First-principles data

DFT-r2SCAN run on Ga3ZnRh4Ca2 (P-4m2) finished: EFG tensor eigenvalue Vzz for Ca = -0.16 ×10²¹ V/m², asymmetry parameter η of the Ca EFG tensor = 0.64, unsigned quadrupole coupling constant (QCC) of Ca = 0.154 MHz, frequency of the uppermost Ca NQR line = 0.031 MHz, EFG tensor eigenvalue Vzz for Zn = 0.93 ×10²¹ V/m², asymmetry parameter η of the Zn EFG tensor = 0.00
r2SCAN+U run on Ti2CoO5 (C2/c) finished: EFG tensor eigenvalue Vzz for Co = -8.98 ×10²¹ V/m², asymmetry parameter η of the Co EFG tensor = 0.90, unsigned quadrupole coupling constant (QCC) of Co = 91.2 MHz, frequency of the uppermost Co NQR line = 17.8 MHz, EFG tensor eigenvalue Vzz for Ti = 1.43 ×10²¹ V/m², asymmetry parameter η of the Ti EFG tensor = 0.64
DFT-r2SCAN run on Ca19Ba (P4/mmm) finished: EFG tensor eigenvalue Vzz for Ba = 0.52 ×10²¹ V/m², asymmetry parameter η of the Ba EFG tensor = 0.00, unsigned quadrupole coupling constant (QCC) of Ba = 2.97 MHz, frequency of the uppermost Ba NQR line = 1.48 MHz
DFT-r2SCAN run on Pd3In2P (Cmcm) finished: EFG tensor eigenvalue Vzz for In = -11.0 ×10²¹ V/m², asymmetry parameter η of the In EFG tensor = 0.83, unsigned quadrupole coupling constant (QCC) of In = 206 MHz, frequency of the uppermost In NQR line = 32.3 MHz, EFG tensor eigenvalue Vzz for P = 4.88 ×10²¹ V/m², asymmetry parameter η of the P EFG tensor = 0.33
DFT-r2SCAN run on AlV4C2 (Cmcm) finished: EFG tensor eigenvalue Vzz for Al = -0.55 ×10²¹ V/m², asymmetry parameter η of the Al EFG tensor = 0.70, unsigned quadrupole coupling constant (QCC) of Al = 1.95 MHz, frequency of the uppermost Al NQR line = 0.543 MHz, EFG tensor eigenvalue Vzz for C = -0.39 ×10²¹ V/m², asymmetry parameter η of the C EFG tensor = 0.84
DFT-r2SCAN run on Ba2CrO5 (I4mm) finished: EFG tensor eigenvalue Vzz for Ba = -4.44 ×10²¹ V/m², asymmetry parameter η of the Ba EFG tensor = 0.51, unsigned quadrupole coupling constant (QCC) of Ba = 25.4 MHz, frequency of the uppermost Ba NQR line = 13.2 MHz, EFG tensor eigenvalue Vzz for Cr = 6.02 ×10²¹ V/m², asymmetry parameter η of the Cr EFG tensor = 0.00
DFT-r2SCAN run on SnTiNi2 (P63/mmc) finished: EFG tensor eigenvalue Vzz for Ni = -1.72 ×10²¹ V/m², asymmetry parameter η of the Ni EFG tensor = 0.00, unsigned quadrupole coupling constant (QCC) of Ni = 6.75 MHz, frequency of the uppermost Ni NQR line = 3.38 MHz, EFG tensor eigenvalue Vzz for Ti = -3.78 ×10²¹ V/m², asymmetry parameter η of the Ti EFG tensor = 0.00
DFT-r2SCAN run on Bi3Sn3Sc10 (P-62m) finished: EFG tensor eigenvalue Vzz for Sn = 12.0 ×10²¹ V/m², asymmetry parameter η of the Sn EFG tensor = 0.43, EFG tensor eigenvalue Vzz for Bi = 23.9 ×10²¹ V/m², asymmetry parameter η of the Bi EFG tensor = 0.25, unsigned quadrupole coupling constant (QCC) of Bi = 244 MHz, frequency of the uppermost Bi NQR line = 40.4 MHz
DFT-r2SCAN run on AgPtBa5 (P21/m) finished: EFG tensor eigenvalue Vzz for Ag = -6.01 ×10²¹ V/m², asymmetry parameter η of the Ag EFG tensor = 0.22
r2SCAN+U+rVV10 run on VInCs2Br6 (Fm-3m) finished: EFG tensor eigenvalue Vzz for Br = 22.7 ×10²¹ V/m², asymmetry parameter η of the Br EFG tensor = 0.14, unsigned quadrupole coupling constant (QCC) of Br = 169 MHz, frequency of the uppermost Br NQR line = 85.0 MHz
DFT-r2SCAN run on HgRb2CsF5 (I4/mcm) finished: EFG tensor eigenvalue Vzz for Cs = -7.33 ×10²¹ V/m², asymmetry parameter η of the Cs EFG tensor = 0.00, unsigned quadrupole coupling constant (QCC) of Cs = 0.608 MHz, frequency of the uppermost Cs NQR line = 0.130 MHz, EFG tensor eigenvalue Vzz for Rb = -5.52 ×10²¹ V/m², asymmetry parameter η of the Rb EFG tensor = 0.11
DFT-r2SCAN run on ZrTiZnAl (P4mm) finished: EFG tensor eigenvalue Vzz for Zr = 2.50 ×10²¹ V/m², asymmetry parameter η of the Zr EFG tensor = 0.00, unsigned quadrupole coupling constant (QCC) of Zr = 10.7 MHz, frequency of the uppermost Zr NQR line = 3.20 MHz, EFG tensor eigenvalue Vzz for Ti = 1.38 ×10²¹ V/m², asymmetry parameter η of the Ti EFG tensor = 0.00
DFT-r2SCAN run on Ga2PtLaSi (I4mm) finished: EFG tensor eigenvalue Vzz for La = 6.25 ×10²¹ V/m², asymmetry parameter η of the La EFG tensor = 0.00, unsigned quadrupole coupling constant (QCC) of La = 31.1 MHz, frequency of the uppermost La NQR line = 6.67 MHz, EFG tensor eigenvalue Vzz for Ga = 10.2 ×10²¹ V/m², asymmetry parameter η of the Ga EFG tensor = 0.04
r2SCAN+rVV10 run on Bi3La2Ca4O2 (I4/mmm) finished: EFG tensor eigenvalue Vzz for Ca = -2.68 ×10²¹ V/m², asymmetry parameter η of the Ca EFG tensor = 0.44, unsigned quadrupole coupling constant (QCC) of Ca = 2.65 MHz, frequency of the uppermost Ca NQR line = 0.556 MHz, EFG tensor eigenvalue Vzz for La = -11.6 ×10²¹ V/m², asymmetry parameter η of the La EFG tensor = 0.00
DFT-r2SCAN run on Au4InSn5 (Immm) finished: EFG tensor eigenvalue Vzz for In = 28.0 ×10²¹ V/m², asymmetry parameter η of the In EFG tensor = 0.42, unsigned quadrupole coupling constant (QCC) of In = 523 MHz, frequency of the uppermost In NQR line = 85.8 MHz
DFT-r2SCAN run on GaPt4La2Si3 (P-4m2) finished: EFG tensor eigenvalue Vzz for La = 5.76 ×10²¹ V/m², asymmetry parameter η of the La EFG tensor = 0.25, unsigned quadrupole coupling constant (QCC) of La = 28.7 MHz, frequency of the uppermost La NQR line = 6.11 MHz, EFG tensor eigenvalue Vzz for Ga = -4.67 ×10²¹ V/m², asymmetry parameter η of the Ga EFG tensor = 0.00
r2SCAN+rVV10 run on C2H10Cl4CuN2 (P21/c) finished: EFG tensor eigenvalue Vzz for N = 2.24 ×10²¹ V/m², asymmetry parameter η of the N EFG tensor = 0.16, unsigned quadrupole coupling constant (QCC) of N = 1.11 MHz, frequency of the uppermost N NQR line = 0.874 MHz, EFG tensor eigenvalue Vzz for Cu = -10.4 ×10²¹ V/m², asymmetry parameter η of the Cu EFG tensor = 0.03
DFT-r2SCAN run on Hf2CAs (P63/mmc) finished: EFG tensor eigenvalue Vzz for As = -1.15 ×10²¹ V/m², asymmetry parameter η of the As EFG tensor = 0.00, unsigned quadrupole coupling constant (QCC) of As = 8.68 MHz, frequency of the uppermost As NQR line = 4.34 MHz
DFT-r2SCAN run on SrHfZn4 (P6/mmm) finished: EFG tensor eigenvalue Vzz for Sr = -7.87 ×10²¹ V/m², asymmetry parameter η of the Sr EFG tensor = 0.00, unsigned quadrupole coupling constant (QCC) of Sr = 58.1 MHz, frequency of the uppermost Sr NQR line = 9.68 MHz, EFG tensor eigenvalue Vzz for Hf = 1.86 ×10²¹ V/m², asymmetry parameter η of the Hf EFG tensor = 0.00
DFT-r2SCAN run on CuRhCa2N (P4/mmm) finished: EFG tensor eigenvalue Vzz for Cu = -0.41 ×10²¹ V/m², asymmetry parameter η of the Cu EFG tensor = 0.00, unsigned quadrupole coupling constant (QCC) of Cu = 2.18 MHz, frequency of the uppermost Cu NQR line = 1.09 MHz, EFG tensor eigenvalue Vzz for N = -3.03 ×10²¹ V/m², asymmetry parameter η of the N EFG tensor = 0.00
DFT-r2SCAN run on Cu3AgSe3 (R-3) finished: EFG tensor eigenvalue Vzz for Se = -7.46 ×10²¹ V/m², asymmetry parameter η of the Se EFG tensor = 0.41
r2SCAN+rVV10 run on PaHCl2 (P63/mmc) finished: EFG tensor eigenvalue Vzz for H = -0.51 ×10²¹ V/m², asymmetry parameter η of the H EFG tensor = 0.00, unsigned quadrupole coupling constant (QCC) of H = 0.035 MHz, frequency of the uppermost H NQR line = 0.027 MHz, EFG tensor eigenvalue Vzz for Cl = -0.60 ×10²¹ V/m², asymmetry parameter η of the Cl EFG tensor = 0.00
r2SCAN+rVV10 run on ZnCu2SI2 (Cmc21) finished: EFG tensor eigenvalue Vzz for I = 6.32 ×10²¹ V/m², asymmetry parameter η of the I EFG tensor = 0.10, unsigned quadrupole coupling constant (QCC) of I = 105 MHz, frequency of the uppermost I NQR line = 31.5 MHz
DFT-r2SCAN run on Ru2NiNb (P4/mmm) finished: EFG tensor eigenvalue Vzz for Nb = -0.60 ×10²¹ V/m², asymmetry parameter η of the Nb EFG tensor = 0.00, unsigned quadrupole coupling constant (QCC) of Nb = 4.65 MHz, frequency of the uppermost Nb NQR line = 0.774 MHz, EFG tensor eigenvalue Vzz for Ni = 0.81 ×10²¹ V/m², asymmetry parameter η of the Ni EFG tensor = 0.00